Calculations on La2MnZnN in P4/mmm, no. 123 with HSE06 yield a bulk modulus K of 76 GPa. With EAM (force field), we obtain for CuPdAu7 in P312 a bulk modulus K of 168 GPa. With Stillinger-Weber (force field), we obtain for Hg5Se4Te in R3m, no. 160 a bulk modulus K of 49 GPa. With Stillinger-Weber (force field), we obtain for Cd2Zn3S3Se2 in R3m a bulk modulus K of 74 GPa. Measurements on SiO2 (amorphous, fused quartz) find a bulk modulus of 36.5 GPa. Calculations on SiO2 in Pna21 with r2SCAN yield a bulk modulus K of 18 GPa. Calculations on ZnHfN2 in I-42d, no. 122 with PET-MAD-S 1.6 (machine-learned potential) yield a bulk modulus K of 148 GPa. Calculations on WMo2Si6 in C222 with PBEsol yield a bulk modulus K of 226 GPa. With PET-MAD-S 1.6+D3(BJ) (machine-learned potential), we obtain for SiTeS4 in P2/m, no. 10 a bulk modulus K of 36 GPa. Calculations on CaHgI2 in R-3m with PBEsol yield a bulk modulus K of 8 GPa. With PBEsol, we obtain for Zn6In2N in Fm-3m a bulk modulus K of 86 GPa. With HSE06, we obtain for FrScO2 in P63/mmc, no. 194 a bulk modulus K of 99 GPa. Calculations on SrPtBi2 in Cmmm, no. 65 with HISS yield a bulk modulus K of 54 GPa. Calculations on SrCa2CuN in P4/mmm, no. 123 with PET-OMAD-S (machine-learned potential) yield a bulk modulus K of 46 GPa. With HSE06, we obtain for Ag2Cu2Sn in I4mm a bulk modulus K of 83 GPa. Calculations on PbNbO3 in Pm-3m, no. 221 with HSE06 yield a bulk modulus K of 200 GPa. With PBEsol, we obtain for ScRhZn3Cd in R3m, no. 160 a bulk modulus K of 120 GPa.